Computed values

| formula | space group | functional | remark | result |
|---|---|---|---|---|
| AgNb(PO₄)₂ | C2/m, no. 12 | r²SCAN | elastically unstable | elastic constant (C46) 23.6 GPa |
| RbPu3O9 | P-1 | r2SCAN+U | - | plasma frequency 1.52 eV; rms Fermi velocity 5.03 ×10⁵ m/s; resistivity times mean free path 107 ×10⁻¹⁶ Ω m²; lowest plasma frequency 0.10 eV; highest plasma frequency 2.62 eV; resistivity times mean free path along best axis 36.0 ×10⁻¹⁶ Ω m² |